r2SCAN meta-GGA run on C_3≡C• near the diamond(111) interface with SiO₂, 0.7 Å into the diamond from interface 1, total charge 0, reaction: C• + H2 → C-H + H (remark: one path at one site in one model; not checked against measurements) finished: energy of the initial state with respect to the neutral dangling bond plus free H₂ = 0.01 eV, ETS − E(DB⁰) − E(H₂, gas) = 0.55 eV, final-state energy relative to the isolated neutral dangling bond and gas-phase H₂ = 0.10 eV, E(separated products) − E(separated reactants) = 0.20 eV